{"compound": "Au1 Cl4 Li3", "space_group": "I4/mmm", "method": "DFT (PBE)", "volume [Å³ per atom]": 19.2}